Calculated properties

AgCuZn2 [I-4m2] was studied in PET-MAD-S 1.6 (machine-learned potential) (remark: without LO-TO splitting), where its maximum zone-center phonon frequency (no LO-TO splitting) equals 195 cm⁻¹. Within DFT (PBEsol), InBiTe2 [R3m] (remark: without LO-TO splitting) is found to have a maximum zone-center phonon frequency (no LO-TO splitting) of 117 cm⁻¹.